First-principles data

r2SCAN run on C on O's site near the interface of amorphous SiO2 on amorphous InGaZnO4 (model 2), 6.6 Å into the amorphous InGaZnO4 from interface 1 (remark: one site in one model; a metastable level in HSE06; the glass itself may hold the carrier; includes a wider rearrangement of the stack; the same calculation in HSE06 missed its lab check) finished: transition level above valence band of amorphous InGaZnO4 (+1/0) = 1.42 eV